DFT results

| Compound | Space group | Method | Result |
|---|---|---|---|
| trigonal Al₂AsSb | #156 | mBJ | calculated lowest direct band-gap energy E_dir 0.979 eV |
| TaNbPt3 | Cmcm | HSE06 | formation energy -0.7 eV per atom |
| hexagonal W₄AlC₂As | #187 | MACE-MPA-0 (machine-learned potential) | formation energy 0.0 eV per atom |
| trigonal Cd₃STe₂ | #164 | r2SCAN | N(E) within ~0.2 eV of EF 0.233 states/eV per atom |